First-principles data

hexagonal MoSi2(10-11) surface reaction Si2H6(ad) + F(ad) → SiH3SiH2(ad) + HF(ad) (Si termination) | RPBE//rev-vdW-DF2 | E_act vs. separately adsorbed reactants: 1.69 eV
decomposition of chemisorbed or physisorbed CH3CH(CH2)CH2 to surface-bound CH3C(CH2)CH2 and H on Al/Ir-terminated IrAl(110) | harmonic transition-state theory on optB88-vdW//rev-vdW-DF2 (remark: the same calculation in rev-vdW-DF2 missed its lab check on barriers) | log10 kf(200 °C) in s⁻¹: 4.0 | log10 kf(300 °C) in s⁻¹: 5.5 | log10 kf(400 °C) in s⁻¹: 6.5 | log₁₀(k_−1/s⁻¹), reverse step, per site with θ = 1 for each reacting adsorbate, T = 300 °C: -0.4
OH-terminated amorphous InGaZnO4 (6.9 OH nm⁻²), O atom (in C5H8InO3; bonded to C and In; one of 2 alike) of the adsorbed product of the step O-In(acac)2* + H2O → O-In(OH)(acac)* + Hacac (earlier: In(acac)3 binds at O-H and loses acac as Hacac), surface concentration Γ = 0.86 nm⁻² | r²SCAN+rVV10 (remark: one small patch, and a learned potential made the glass; the surface is metastable, as it has a lower form; the product may have lower forms) | r(O-C): 1.28 Å | r(O-In): 2.14 Å | vertical distance above the highest heavy atom of the adsorbate-free surface: 1.9 Å
P-substituted 3C-SiC (F-43m, 1.56% of the C sublattice, dopant concentration 7.6×10²⁰ cm⁻³), periodic charge-neutral doping, pristine r2SCAN lattice constants, SOC not included | TASK on r²SCAN geometries (remark: the same calculation in HSE06 missed its lab check) | m*_opt (undoped host, rigid bands, same electron concentration): 0.322 m_0 | unscreened plasma frequency ħω_p (rigid-band model of the undoped host, same electron density): 1.80 eV
product complex (PC) for the ligand exchange AlH(CH3)2(g) + SiCl4(g) → AlH(CH3)Cl(g) + SiCl3CH3(g), total electron spin 0 | ωB97X-D3(BJ) | entropy change from the isolated reactants at 298 K and 1 bar: -152.6 J/(mol K) | Al···Cl separation in the additional bonding contact between the reactants: 2.55 Å | order of the additional aluminum-chlorine bond between the two reacting species from Mayer analysis: 0.33 | sum of Hirshfeld charges on the atoms of the first reactant: 0.03 e
rutile TiO2 with 3 Ce for Ti in 8 formula units, one quasi-random cell, stress-free, space group C2, the ideal rutile cell's axes a ≤ b | DFT (PBEsol) (remark: not checked against measurements) | cell parameter a: 4.882 Å | lattice parameter b: 4.882 Å | length of lattice vector c: 3.177 Å | V_cell/Z: 37.78 Å3 | maximum deviation from 90° of the angles between lattice vectors: 3.8 °
reaction RuO(tmm)* → Ru(tmm)* + O* on Ru(0001), tmm: trimethylenemethane | harmonic transition-state theory on optB88-vdW//rev-vdW-DF2 (remark: the same calculation in rev-vdW-DF2 missed its lab check on barriers; the saddle has no imaginary mode on a rigid slab) | log10 kf(200 °C) in s⁻¹: 8.4 | log10 kf(300 °C) in s⁻¹: 9.2 | log10 kf(400 °C) in s⁻¹: 9.8 | log₁₀(k_−1/s⁻¹), reverse step, per site with θ = 1 for each reacting adsorbate, T = 300 °C: 7.8
OH-terminated amorphous SiO2 (4.1 OH nm⁻²), C atom (in C8H20HfN2; bonded to 3 H and C; one of 4 alike) of the adsorbed product of the step O-H* + O-Hf(NEt2)3* → (O)2Hf(NEt2)2* + HNEt2 (earlier: Hf(NEt2)4 binds at O-H and loses NEt2 as HNEt2), surface concentration Γ = 0.69 nm⁻² | r²SCAN+rVV10 (remark: one small patch, and a learned potential made the glass; the surface is metastable, as it has a lower form; the product may have lower forms) | r(C-H): 1.09 Å | bond length d(C-C): 1.52 Å | vertical distance above the highest heavy atom of the adsorbate-free surface: -0.6 Å
AlN(10-10), with one NH2 on each top Al and one H on each top N, band of the bend of NH bonded to three Al (the higher in wavenumber of 2 such; one mode per cell) at the reacting site before the step N-H* + MoO2Cl2 → N-MoO2Cl* + HCl, 0.9 nm² cell | r²SCAN+rVV10 | ω_harm: 999 cm-1 | harmonic frequency of the deuterated isotopologue (D replacing H): 764 cm-1
the second intermediate in the aqueous cleavage of the Si-N bond of Si(OH)3-NH2 (a cluster model of silicon nitride) by acid hydrolysis with H3O⁺, 6 further explicit waters, etchant at 1 mol/L, associative path; at this point: adduct | ωB97M-V/SMD//B3LYP-D4 | Wiberg bond index of the Si–N bond to the leaving group: 0.41 | charge of the central Si in Knizia's intrinsic atomic orbital scheme: 1.86 e | charge of the departing N atom in the intrinsic atomic orbital basis: -0.76 e
adsorbate-free α-Al2O3(0001), ligand transfer O* + NbCl5 → O-NbCl4* + Cl*, which hands Cl to a top Al atom (originally bonded to 3 O), 1.37 nm² supercell | r²SCAN+rVV10 (remark: not checked against measurements; a higher saddle may lie on the way) | intrinsic activation energy (relative to the adsorbed reactant): 0.09 eV | ΔETS (relative to the separated reactants): -2.92 eV | activation energy of the reverse reaction: 0.59 eV | overall barrier height, max(Ej − Ei) for state j after state i: 0.09 eV
second TS of aqueous Si–O bond scission by the HF/H3O⁺ pair in SiF3-OSi(OH)3 (a molecular model of SiO2), 3 further explicit waters, etchant at 1 mol/L, its parts already together, associative path; at this point: Si-O forms | ωB97M-V/SMD//B3LYP-D4 | Wiberg bond index of the Si–O bond to the leaving group: 0.62 | charge of the central Si in Knizia's intrinsic atomic orbital scheme: 2.04 e | charge of the departing O atom in the intrinsic atomic orbital basis: -1.03 e | bond order (Wiberg) of the nascent Si–O bond: 0.08
the gas-phase dissociative electron attachment e⁻ + SnF(OH) → Sn(OH) + F⁻ | B2GP-PLYP-D3(BJ)//ωB97X-D3(BJ) (remark: not checked against measurements) | Eth (thermochemical, 0 K): 1.94 eV
CO adsorbed on OH-terminated 4H-SiC(0001), with one OH on each top Si atom, molecularly adsorbed at 1.02 per nm² | r²SCAN+rVV10 (remark: an idealized termination) | sum of the net atomic Bader charges over the adsorbate: 0.00 e | change in vacuum level on adsorption: -0.01 eV
gas-phase dissociative ionization e⁻ + MoCp2Cl → MoCp2⁺ + Cl + 2 e⁻ | r²SCAN-D4//ωB97X-D3(BJ) (remark: not checked against measurements) | Eth (thermochemical, 0 K): 9.40 eV
TiN (titanium nitride) (space group Fm-3m), Pt_Ti at the unstable stacking fault along the 1/2[1-10] slip path on (110) | PBEsol on r²SCAN geometries (remark: not checked against measurements; a lower structure may be missing) | E_seg at the site nearest the fault plane, negative for binding: -2.156 eV | ΔE_seg (most favorable site near the fault, negative = segregation favored): -2.565 eV
Pd2Si (space group P-62m), averaged over orientations, single crystal with fully diffuse surfaces | PBEsol + a Boltzmann size-effect model (remark: not checked against measurements; its bulk resistivity comes from a calculation that missed its lab check) | electrical resistivity as a 5 nm thin film at 295 K: 39.5 micro-ohm cm | electrical resistivity as a 10 nm thin film at 295 K: 30.2 micro-ohm cm | electrical resistivity as a 20 nm thin film at 295 K: 25.2 micro-ohm cm | electrical resistivity as a 50 nm thin film at 295 K: 22.3 micro-ohm cm
bixbyite In2O3, nitrogen-vacancy pair (N(O)–V(O)), charge +1, atom: In with 4 O at 2.08 to 2.24 Å and 1 N at 2.10 Å, 2.1 Å from the defect | PBEsol ΔSCF on r²SCAN geometries (remark: such values missed their lab check, which had only other elements) | In 3d binding energy shift with respect to the corresponding site in the pristine bulk: 0.35 eV | In 3d binding energy minus its site-averaged value in the defect-free lattice: 0.36 eV
H/Si(001)-(2×1), reaction H* + H* → H2(g) (recombinative desorption) at neighbouring atoms of two dimers in one row (Si-H and Sn-H), 2.36 nm² supercell | HSE06-D3(BJ)//r²SCAN+rVV10 with a ωB97M-V cluster correction (remark: r2SCAN+rVV10 missed its lab check on barriers) | activation energy: 2.08 eV | reverse activation energy from the adsorbed products: 0.28 eV | max(Ej − Ei) over all states i and later states j of the reaction path, including the desorbed state: 2.08 eV
amorphous In-Ga-Zn-O (In:Ga:Zn = 5:1:6), In atom (bonded to 6 O; to 5 O without the defect; 2.95 Å from the defect) at an O vacancy (charge +2; the missing O was bonded to 3 In and 1 Zn; nearest metals In at 2.4 Å, In at 2.5 Å, Zn at 2.7 Å, In at 2.9 Å and Zn at 3.1 Å) | r2SCAN meta-GGA (remark: not checked against measurements; a learned potential made the glass; without the cell's charged background, about 0.2 eV higher per unit of positive charge; with the core hole its sign may differ) | initial-state contribution to the In 1s binding energy shift from the average over In atoms in the defect-free film: 0.02 eV | initial-state In 1s core-level binding energy shift relative to the same atom in the defect-free structure: -0.01 eV
hydroxylated m-ZrO2(-111) with 4.5 × 10¹⁴ bridging OH/cm², H2O adsorbed on a full inhibitor layer of aniline (bound by aniline + OH* → C6H6N* + H2O; 2.3 per nm²), lateral cell area 1.33 nm², under 10 Pa of gas | transition-state theory on optB88-vdW//r²SCAN+rVV10 (remark: r2SCAN+rVV10 missed its lab check on layers' densities and losses) | log10 θeq of the intact molecule at 250 °C, neglecting reactions: -4.2
NbSi2 (niobium silicide) (space group P6_222), no deviation from stoichiometry | PBEsol + transition-state theory with r²SCAN vibrations (remark: the same calculation in r2SCAN missed its lab check on diffusion in compounds; a lower path may exist) | Arrhenius activation energy of the c-axis mass-transport diffusion coefficient of Si (not the tracer coefficient) at 300 °C: 3.34 eV | log₁₀(Dc / cm² s⁻¹) for net Si transport at 100 °C (non-tracer): -46.2 | log₁₀(Dc / cm² s⁻¹) for net Si transport at 300 °C (non-tracer): -30.5 | log₁₀(Dc / cm² s⁻¹) for net Si transport at 400 °C (non-tracer): -26.1
gas-phase reaction Hf(MeCp)2(CH3)2 + HOSiH2OSiH2OH → Hf(OSiH2OSiH2OH)(MeCp)(CH3)2 + MeCpH, second reactant: a molecular model of a pair of neighbouring silanols; surface modeled: silica; MeCpH: 1-methylcyclopentadiene | ωB97M-V//ωB97X-D3(BJ) (remark: another of the model's groups binds in the highest saddle, which may lie too low) | Eckart κ(T) for the highest transition state at T = 100 °C: 2.4 | Eckart κ(T) for the highest transition state at T = 200 °C: 1.7 | Eckart κ(T) for the highest transition state at T = 300 °C: 1.4 | Eckart κ(T) for the highest transition state at T = 400 °C: 1.3
CH3CCHC adsorbed on Ni/Si-terminated NiSi(111) | optB88-vdW//rev-vdW-DF2 (remark: the same calculation in rev-vdW-DF2 missed its lab check) | formation energy referenced to gas-phase CH4 and H2: 3.76 eV
SiF3* → SiF2* + F* on the Si-terminated C54-TiSi2(111) surface | harmonic transition-state theory on RPBE//rev-vdW-DF2 | log10 kf(200 °C) in s⁻¹: 8.4 | log10 kf(300 °C) in s⁻¹: 9.1 | log10 kf(400 °C) in s⁻¹: 9.6 | log₁₀(k_−1/s⁻¹), reverse step, per site with θ = 1 for each reacting adsorbate, T = 300 °C: 12.1
hydroxylated monoclinic HfO2(-111) with 2.3 terminal and 2.3 bridging OH/nm², reaction O-H* + TiCl4 → O-TiCl3* + HCl (first ligand exchange), 1.31 nm² supercell | transition-state theory on RPBE//r²SCAN+rVV10 (remark: r2SCAN+rVV10 missed its lab check on barriers; a lower path may exist) | log10 of the rate constant in s⁻¹ from the adsorbed state at 100 °C: 4.8
O on B's site in free-standing monolayer h-BN | r²SCAN+rVV10 | q at EF = E_VBM + Eg/2: 0.00 e
bare Mo(110), Cl atom (bonded to Si) of intact adsorbed Si(nPr)Cl3, coverage 0.89 per nm² | RPBE ΔSCF on r²SCAN+rVV10 geometries (remark: its lab check passed, but had no case like this; at best metastable, as a reacted form is lower; the hole is probably overscreened in this small cell; a charge-transfer final state, so the main line may lie higher) | Cl 2p3/2 BE (vs. EF, one-point calibration to experiment): 200.71 eV
β-Si3N4(0001), surface coverage 6.0 NH2 nm⁻² and 6.0 NH nm⁻², reaction N-H* + N-SiH2Cl* → (N)2SiH2* + HCl (later ligand exchange; following N-H* + SiH2Cl2 → N-SiH2Cl* + HCl; the grafted Si is bonded to one NH of the surface), 1.50 nm² supercell | ωB97M-V//r²SCAN+rVV10 (remark: r2SCAN+rVV10 missed its lab check on barriers; may be largely strain) | activation energy: 1.76 eV
bare W(110), C atom (in C2H5Zn; bonded to 3 H and C) of reacted ZnEt2 (split into C2H5Zn (on W) and C2H5 (on W)), coverage 0.88 per nm² | RPBE ΔSCF on r²SCAN+rVV10 geometries (remark: its lab check passed, but had no case like this; other products may be lower; a charge-transfer final state, so the main line may lie higher) | C 1s BE (vs. EF, one-point calibration to experiment): 284.37 eV
WSi2 (C11b), (332)[1-10] symmetric tilt grain boundary | DFT (PBEsol) (remark: not checked against measurements) | W_sep (work of separation): 3.49 J m⁻²
zinc-blende ZnSe (space group F-43m), fluorine in an interstitial position, using elemental reference phases for the atomic chemical potentials | r²SCAN with HSE06 band edges (remark: a lower state may be missing; not checked against measurements) | formation energy for EF in the middle of the band gap: -2.06 eV | lowest-formation-energy charge state at midgap: -1 e